formula & space group & theory & remark & result & lab value \\
\hline
CaHPO$_{4}$ & P1 & r2SCAN & - & G-modulus 42.7 GPa; modulus of elasticity in tension 109 GPa; transverse contraction ratio 0.27; density 2.92 g cm⁻³; bulk modulus (K) 79.4 GPa; universal anisotropic index 0.41 & CaHPO4 (P-1): density 2.89 g/cm³ \\
FrTiPo$_{2}$ & C2/c & r2SCAN+rVV10 & - & electron DOS effective mass 5.1 m_0; effective density of states for electrons at room temperature 2.9e+20 per cm³; gap to the next-higher conduction band in the same spin channel 0.29 eV; valence-band hole effective mass 9.5 m_0; valence-band density-of-states effective mass 14 m_0; effective DOS N$_{v}$ (T = 300 K) 1.3e+21 per cm³ & - \\
KTlCdGeTe4 & I222 & r2SCAN+rVV10 & - & G-modulus 13.9 GPa; modulus of elasticity in tension 35.2 GPa; transverse contraction ratio 0.26; density 6.11 g cm⁻³; bulk modulus (K) 24.5 GPa; universal anisotropic index 0.28 & - \\
C$_{12}$H$_{17}$NO$_{3}$ & P$\bar{1}$ & r2SCAN + SOC & - & hole-band spin splitting 0.00 meV; spin-splitting coefficient α$_{VB}$ 0.00 eV Å; energy separation of the spin-split conduction bands 0.00 meV; spin-splitting parameter α of the conduction band 0.00 eV Å & - \\
TiV2W & F-43m & r2SCAN & - & calculated band gap 0.00 eV & - \\
Rh$_{3}$Te$_{2}$ & Cmcm & r2SCAN & metallic, and in good metals electrons carry most of the heat & K/G 2.89; longitudinal sound velocity v$_{L}$ 4.77 km/s; transverse elastic wave velocity v$_{t}$ 2.32 km/s; mean sound velocity v$_{m}$ 2.61 km/s; T$_{D}$ 296 K; theoretical minimum κ$_{L}$ 0.76 W/(m K) & - \\
CsK2Ag3Sb2 & R-3m & r2SCAN + SOC & - & hole-band spin splitting 0.00 meV; spin-splitting coefficient α$_{VB}$ 0.00 eV Å; energy separation of the spin-split conduction bands 0.00 meV; spin-splitting parameter α of the conduction band 0.00 eV Å & - \\
Ag$_{4}$Au$_{4}$Al & I4/mmm & r2SCAN & - & (ρλ)_max (worst transport axis) 12.2 ×10⁻¹⁶ Ω m² & - \\
LiBC$_{4}$O$_{8}$ & Pnma & HSE06 & - & calculated smallest direct band-gap energy E$_{g}$,dir 5.30 eV; calculated E$_{g}$^SOC 5.27 eV & - \\
Pd$_{6}$Cu$_{5}$Ag & Cmmm & r2SCAN & - & atomic volume 13.8 A^3/atom & - \\
Li2ScAsSe4 & P2/m & r2SCAN & - & ⟨V$_{Bader}$⟩(Li) 3.9 Å3; ⟨V$_{Bader}$⟩(Sc) 10.7 Å3; ⟨V$_{Bader}$⟩(As) 16.8 Å3; ⟨V$_{Bader}$⟩(Se) 32.5 Å3 & - \\
Ta$_{2}$Zn$_{3}$Al & P6$_{3}$/mmc & r2SCAN & - & bulk modulus 169 GPa & - \\
Sr2CuAsP & Pmmn & r2SCAN+rVV10 & - & modulus of the copper nuclear quadrupole coupling e²Qq/h 32.9 MHz; highest ν$_{NQR}$(Cu) 16.6 MHz; electric field gradient (EFG) V$_{zz}$ at arsenic nuclei 15.9 ×10²¹ V/m²; η$_{Q}$(As) 0.58; modulus of the arsenic nuclear quadrupole coupling e²Qq/h 119 MHz; highest ν$_{NQR}$(As) 62.9 MHz & - \\
SrPb2Br6 & C2/m & r2SCAN shifted to the HSE06 gap + SOC & - & long-wavelength limit of the optical refractive index n$_{∞}$ 2.10; ε$_{inf}$ 4.40; n(589 nm) 2.20; birefringence Δn at long wavelengths 0.049; 589 nm birefringence 0.061; Abbe number V$_{d}$ 13 & - \\
LaSF & P$\bar{6}$m2 & r2SCAN & - & distance to the convex hull 70 meV per atom; cohesive energy E$_{c}$ 5.98 eV per atom; density 5.28 g cm⁻³ & LaSF (tetragonal PbFCl type, P4/nmm): density 5.581 g/cm³ (X-ray density) \\
CaAgBiS3 & P21/m & r2SCAN shifted to the HSE06 gap + SOC & - & long-wavelength limit of the optical refractive index n$_{∞}$ 2.96; ε$_{inf}$ 8.78; n(589 nm) 3.56; birefringence Δn at long wavelengths 0.129; 589 nm birefringence 0.392; direct-transition absorption onset at α = 1 × 10⁴ cm⁻¹ 1.74 eV & - \\
La2RuIr3Sb4 & P-4m2 & r2SCAN & metallic, and in good metals electrons carry most of the heat & K/G 2.78; longitudinal sound velocity v$_{L}$ 4.36 km/s; transverse elastic wave velocity v$_{t}$ 2.15 km/s; mean sound velocity v$_{m}$ 2.41 km/s; T$_{D}$ 257 K; theoretical minimum κ$_{L}$ 0.62 W/(m K) & - \\
CeMgPN & R$\bar{3}$m & r2SCAN & - & electric field gradient (EFG) V$_{zz}$ at phosphorus nuclei 1.76 ×10²¹ V/m²; η$_{Q}$(P) 0.00; electric field gradient (EFG) V$_{zz}$ at nitrogen nuclei -0.64 ×10²¹ V/m²; η$_{Q}$(N) 0.00; modulus of the nitrogen nuclear quadrupole coupling e²Qq/h 0.316 MHz; highest ν$_{NQR}$(N) 0.237 MHz & - \\
Cu$_{5}$Al$_{2}$Si & I4/mmm & r2SCAN & - & copper 3d occupation number per atom 9.7; occupied Cu 3d band center relative to the Fermi level -3.97 eV; aluminum 3p occupation number per atom 2.6; occupied Al 3p band center relative to the Fermi level -4.73 eV; silicon 3p occupation number per atom 3.4; occupied Si 3p band center relative to the Fermi level -4.43 eV & - \\
La2RhPd3Si4 & P-4m2 & r2SCAN & - & unscreened Drude plasma energy 3.92 eV; lowest of the three principal unscreened plasma energies 1.90 eV; energy of the lowest-lying plasmon 15.49 eV; LSPR quality factor −ε′/ε″ (λ = 633 nm) 0.16; absorptance averaged over the solar spectrum in the opaque limit 43 %; visible light transmission (VLT) through a 10 nm film 33 % & - \\
Pb$_{4}$Y$_{3}$BiO$_{14}$ & R$\bar{3}$m & r2SCAN & - & calculated direct band gap with SOC 1.80 eV & - \\
KTmSnCl6 & P312 & r2SCAN+rVV10 & 4f levels left out & distance to the convex hull 35 meV per atom; density 3.22 g cm⁻³; E$_{form}$ (SOC) -2.107 eV per atom & - \\
LaZn2Al4 & Cmmm & r2SCAN & - & (ρλ)_max (worst transport axis) 20.2 ×10⁻¹⁶ Ω m² & - \\
Mg$_{14}$NiSn & P$\bar{6}$m2 & r2SCAN & - & (ρλ)_max (worst transport axis) 19.6 ×10⁻¹⁶ Ω m² & - \\